DFT results

## TlHoS₂ (R3̄m)
PBEsol, with HSE06's band energies results
electron mobility μe in the [001] direction: 23 cm2/V·s